PtPd3Te5Se3 [P1, #1]
functional: LDA
remark: doubtful: it includes the strain energy of another functional's geometry
energy of mixing from PtPd3Te8 and PtPd3Se8 in the C2/m structure: 5.487 meV/atom